Computed values

* MgCrF6 (space group P312): HSE06 hybrid DFT highest Cr on-site moment magnitude within atom-centered spheres 1.64 μ_B
* SrLaNiTaO6 (space group Cm, no. 8): HSE06 hybrid DFT highest Ni on-site moment magnitude within atom-centered spheres 1.73 μ_B
* Zr2CoCuSn2 (space group P3m1, no. 156): HSE06 hybrid DFT highest Co on-site moment magnitude within atom-centered spheres 1.68 μ_B
* CaPm3Mn4O12 (space group Pm, no. 6): HSE06 hybrid DFT (remark: 4f moments left out) highest Mn on-site moment magnitude within atom-centered spheres 3.31 μ_B
* CrBr2 (space group C2/m, no. 12): HSE06 hybrid DFT highest Cr on-site moment magnitude within atom-centered spheres 3.56 μ_B
* Rb3W2Cl9 (space group P63/mmc, no. 194): HSE06 hybrid DFT highest W on-site moment magnitude within atom-centered spheres 1.60 μ_B
* SrMnF4 (space group Cmcm, no. 63): HSE06 hybrid DFT highest Mn on-site moment magnitude within atom-centered spheres 4.16 μ_B
* RbWF6 (space group P-1, no. 2): HSE06 hybrid DFT highest W on-site moment magnitude within atom-centered spheres 0.44 μ_B